one-shot HSE06 on r2SCAN+rVV10 orbitals and geometries predicts that a free-standing (101) film of 6 cation layers cut from tetragonal (P42/nmc) Hf0.5Zr0.5O2 (indexed on a 3.6 × 3.6 × 5.2 Å cell, Hf and Zr in alternate planes, bare, doped with 1 Ba for Hf and 1 O vacancy per 45 Å² cell, dopants in the middle layers) (remark: not checked against measurements; includes the doped film's leaving its phase) has a solution energy per barium atom from rock-salt BaO, releasing monoclinic HfO2 of -0.226 eV per Ba.